Computed values

1. a-Al2O3 with OH coverage of 7.2 nm⁻², surface Al atom (bonded to 5 O, and to O of the adsorbate; 1.9 Å below the adsorbate-free surface's top heavy atom) beside intact adsorbed SiPh(OMe)3, surface coverage 0.45 nm⁻²: PBEsol ΔSCF on r²SCAN+rVV10 geometries (remark: its lab check passed, but had no case like this; one small patch, and a learned potential made the glass; the surface is metastable, as it has a lower form; its calibration, in a metal, may not carry over) Al 2p3/2 core ionization energy (relative to the vacuum level of the surface with no adsorbate, calibrated using one experimental peak) 79.68 eV
2. bare NiAl(110), surface Al atom (bonded to 6 Ni and 4 Al, and to Cl and W of the adsorbate; 0.1 Å above the adsorbate-free surface's top heavy atom) beside intact adsorbed WCl6, coverage 1.08 per nm²: r²SCAN ΔSCF on r²SCAN+rVV10 geometries (remark: its lab check passed, but had no case like this; partly dissociated, with a bond stretched by over 18%; may be in another magnetic state; its calibration, in a metal, may not carry over; at best metastable, as a reacted form is lower) Al 2p3/2 binding energy (referenced to the Fermi level, calibrated to one measured line) 72.81 eV
3. β-Si3N4(10-10) (4.5 NH2/nm², 4.5 NH/nm²), Al atom (bonded to 3 C, and to N of the surface) of intact adsorbed AlMe3, surface coverage 0.76 nm⁻²: HSE06 ΔSCF on r²SCAN+rVV10 geometries (remark: its lab check passed, but had no case like this; its calibration, in a metal, may not carry over) Al 2p3/2 core ionization energy (relative to the vacuum level of the surface with no adsorbate, calibrated using one experimental peak) 76.45 eV
4. bare (10-10) face of AlN, surface Al atom (bonded to 3 N, and to F of the adsorbate; 0.1 Å below the adsorbate-free surface's top heavy atom) beside intact adsorbed octafluorocyclobutane, surface coverage 1.08 nm⁻²: HSE06 ΔSCF on r²SCAN+rVV10 geometries (remark: its lab check passed, but had no case like this; its calibration, in a metal, may not carry over) Al 2p3/2 core ionization energy (relative to the vacuum level of the surface with no adsorbate, calibrated using one experimental peak) 78.37 eV
5. bare (110) face of RuAl, surface Al atom (bonded to 6 Ru and 2 Al, and to C and Pt of the adsorbate; 0.2 Å above the adsorbate-free surface's top heavy atom) beside intact adsorbed Pt(MeCp)Me3, surface coverage 1.00 nm⁻²: PBEsol ΔSCF on r²SCAN+rVV10 geometries (remark: its lab check passed, but had no case like this; partly dissociated, with a bond stretched by over 18%; its calibration, in a metal, may not carry over; at best metastable, as a reacted form is lower) Al 2p3/2 binding energy (referenced to the Fermi level, calibrated to one measured line) 72.50 eV